Task: estimate the transition-state theory on RPBE//r2SCAN+rVV10 result for the reaction Y-O-H* + LaCp3 → Y-O-La(C5H5)2* + CpH (next cycle's ligand exchange; following O-H* + YCp3 → O-Y(C5H5)2* + CpH and then O-Y(C5H5)2* + H2O → O-Y(C5H5)(OH)* + CpH and then O-Y(C5H5)(OH)* + H2O → O-Y(OH)2* + CpH; the grafted Y is bonded to three O and one OH of the surface) on α-cristobalite SiO2(101) with 4.9 single silanols per nm² (1.63 nm² cell) (remark: r2SCAN+rVV10 missed its lab check on barriers; a surface group had already gained or lost an atom, unlike in the equation; the starting fragment isn't quite the equation's).
Answer: log10(k_f/s⁻¹) at 100 °C starting from the adsorbed pre-reaction complex 0.4, log10(k_f/s⁻¹) at 200 °C starting from the adsorbed pre-reaction complex 2.9, log10(k_f/s⁻¹) at 300 °C starting from the adsorbed pre-reaction complex 4.5 and log10(k_f/s⁻¹) at 400 °C starting from the adsorbed pre-reaction complex 5.7

Q: What does transition-state theory on ωB97M-V//r2SCAN+rVV10 with a CCSD(T) cluster correction give for the etch step (*N)2(*NH)Si(NH2) + HF(g) + H2O(g) → (*N)2(*NH)SiF + H2O(g) + NH3(g) (HF replacing NH2, with H2O as the proton's relay) on β-Si3N4(0001) terminated with 6.0 NH2/nm² and 6.0 NH/nm² (1.50 nm² cell) (remark: r2SCAN+rVV10 missed its lab check on barriers; a lower path may exist)?
A: The log10 of the rate coefficient in s⁻¹ for crossing the activation barrier from the adsorbed state, 25 °C is -7.6, the log10 of the rate coefficient in s⁻¹ for crossing the activation barrier from the adsorbed state, 250 °C is 1.5 and the log10 of the rate coefficient in s⁻¹ for crossing the activation barrier from the adsorbed state, 600 °C is 6.3.

Q: What does transition-state theory on HSE06-D3(BJ)//r2SCAN+rVV10 give for the reaction O-H* + Mn(EtCp)2 → O-Mn(EtCp)* + EtCpH (first ligand exchange) on (0001)-oriented α-Al2O3 with a hydroxylated surface, 15.3 bridge-bonded OH per nm² (1.37 nm² cell) (remark: r2SCAN+rVV10 missed its lab check on barriers; crowded by its periodic images)?
A: The lg(k/s⁻¹), adsorbed state → TS, at 100 °C is 0.4, the lg(k/s⁻¹), adsorbed state → TS, at 200 °C is 3.1, the lg(k/s⁻¹), adsorbed state → TS, at 300 °C is 4.9 and the lg(k/s⁻¹), adsorbed state → TS, at 400 °C is 6.1.

Q: What does transition-state theory on rev-vdW-DF2//r2SCAN+rVV10 give for the etch step (*Ge)2(*GeH)Si(OH) + HF(g) + HF(g) → (*Ge)2SiF(OH) + *GeH2 + HF(g) (HF breaking the Si-Ge dimer bond, with a second HF as the proton's relay) on Si0.5Ge0.5(100), with OH on each dimer's Si and H on its Ge, on alternate sides of the row (at the Si that starts bonded to O at 1.66, Ge at 2.39, Ge at 2.39 and Ge at 2.46 Å, whose 2.46 Å bond breaks, 1.22 nm² cell) (remark: r2SCAN+rVV10 missed its lab check on barriers; a higher saddle may lie on the way; one random arrangement of the alloy)?
A: The log₁₀[k(25 °C)/s⁻¹] for reaction from the adsorbed complex is -9.7, the log₁₀[k(250 °C)/s⁻¹] for reaction from the adsorbed complex is -0.1 and the log₁₀[k(600 °C)/s⁻¹] for reaction from the adsorbed complex is 5.0.

Q: What does transition-state theory on rev-vdW-DF2//r2SCAN+rVV10 give for the etch step (*Si)2(*SiH)Si(NH2) + HBr(g) → (*Si)2(*SiH)SiBr + NH3(g) (HBr replacing NH2) on slab of Si(100)-(2×1) with one NH2 and one H bonded to every dimer, NH2 lining one side of the row and H the other (1.18 nm² cell) (remark: r2SCAN+rVV10 missed its lab check on barriers; a higher saddle may lie on the way; a lower path may exist; the saddle covers only a later part of the step)?
A: The log₁₀[k(25 °C)/s⁻¹] for reaction from the adsorbed complex is 5.3, the log₁₀[k(250 °C)/s⁻¹] for reaction from the adsorbed complex is 8.9 and the log₁₀[k(600 °C)/s⁻¹] for reaction from the adsorbed complex is 10.9.

Q: What does transition-state theory on r2SCAN+rVV10 give for the reaction GeH3C4H9(g) → GeH2C4H9* + H* (dissociative adsorption) at neighbouring atoms of two dimers in one row (bare Ge and bare Ge) on clean Ge(001) 2×1 (2.56 nm² cell) (remark: this method missed its lab check on barriers; a state with two lone dangling bonds may have a lower, spin-polarized form)?
A: The lg(k/s⁻¹), adsorbed state → TS, at 300 °C is 7.5, the lg(k/s⁻¹), adsorbed state → TS, at 400 °C is 8.2 and the lg(k/s⁻¹), adsorbed state → TS, at 500 °C is 8.7.